With SevenNet-l3i5 (machine-learned potential), we obtain for a (110)-oriented surface of zinc-blende titanium carbide in F-43m (8.3 Å film) a surface energy of 1.8 J/m². As measured, TiC (Fm-3m) has a mean surface energy of 1.19 J/m² (polycrystal). Calculations on an ultrathin sheet of α-mercurous molybdate (2 layers) with r2SCAN meta-GGA yield an electron affinity of 4.7 eV.